With r²SCAN, we obtain for Ba2Mn2Cu5Ge2As2 (space group I4/mmm) a magnetic moment of 0.00 Bohr magnetons per atom.